DFT results

With rev-vdW-DF2, we obtain for O on Se's site in free-standing monolayer 1T-SnSe2 (remark: not checked against measurements) a formation energy when neutral (from O2 gas and solid Se) of -1.45 eV.
Calculations on the reaction CH3CH2CH2C* → CH3CH2CHC* + H* on N/Ti-terminated TiN(100) with rev-vdW-DF2 (remark: not checked against measurements) yield a reaction energy (each species adsorbed separately) of 0.53 eV.
Calculations on an isolated pair of neutral La and Tl atoms (lowest electronic state found, positive if the Tl end is positive) with scalar-relativistic r2SCAN yield a dipole moment (0.4 Å apart) of -4.48 D, a dipole moment (0.45 Å apart) of -5.78 D, a dipole moment (0.5 Å apart) of -5.32 D, a dipole moment (0.6 Å apart) of -2.33 D, a dipole moment (0.7 Å apart) of 0.06 D and a dipole moment (0.8 Å apart) of 1.06 D.
With LC-ωPBE-D3(BJ)/SMD//B3LYP-D4 with no outer waters, we obtain for the aqueous conversion of [Hf(C2H5O7P2)(OH)(H2O)3] (pentagonal bipyramidal, singlet, ligand bound by 3 phosphoryl O, protonated at alcohol O and phosphoryl O) to [Hf(C2H6O7P2)(OH)2(H2O)] (octahedral, singlet, ligand bound by 1 alcohol OH and 2 phosphoryl O, protonated at coordinated alcohol O and phosphoryl O ×2) (balanced by liquid water; ligand, in any protonation state: 1-hydroxyethane-1,1-diphosphonate) (remark: not checked against measurements) a standard Gibbs energy change at 25 °C of -3.2 kJ/mol.
With rev-vdW-DF2//r2SCAN+rVV10, we obtain for the reaction Si* + F* + HNMe2(g) → Si(NMe2)* + HF(g) at a top Si atom (originally bonded to 3 N and 1 F) on β-phase Si3N4(0001) with surface densities of 6.0 nm⁻² for fluorine and 6.0 nm⁻² for NH (1.50 nm² slab cell) (remark: not checked against measurements) a reaction energy of the ligand's uptake of 0.92 eV.
Calculations on an ordered monolayer of the thiol C4H10S (R-SH → RS* + H*, R = butyl, H* on a surface anion) on bare rutile TiO2(110) with rev-vdW-DF2 (remark: this kind of calculation missed its lab check; sensitive to the slab's thickness; at one density or more, not every molecule is bonded to the surface; at one density or more, protons moved, so the layer isn't quite the equation's product) yield a packing density with the lowest energy per molecule (out of 2.61, 3.49 and 5.23) of 3.49 molecules/nm².
Calculations on the gas-phase reaction SiH3Cl → SiHCl + H2 with transition-state theory on ωB97M(2)//PBE0-D3(BJ) with Lindemann falloff (remark: the same calculation in ωB97M-V missed its lab check on main-group rates) yield a log10 of the rate constant in s⁻¹ (300 °C, in 100 Pa of N2) of -12.1.
Calculations on gas-phase negative ion formation via e⁻ + CuI2 → CuI + I⁻ with PBE0-D3(BJ)//ωB97X-D3(BJ) (remark: not checked against measurements; the double hybrid and the other functionals disagree) yield a thermochemical threshold energy at 0 K of -1.06 eV.